formula & symmetry & case & method & remark & direct multiphonon-emission cross section for conduction-band electron capture at 300 K, q = 0 [cm²] \\
\hline
monoclinic hafnium dioxide & P2$_1$/c, monoclinic & Te at the O position, on the O site with 3 Hf neighbours at a mean 2.08 Å, net spin 0 μB at charge 0 and 1 μB at charge -1 & HISS + one-dimensional multiphonon theory with HSE06 coupling & from an extrapolated curve; near or past the s-wave limit, so it only shows fast capture; such values missed their lab check badly, and real capture can be far faster & 1.7e-14 \\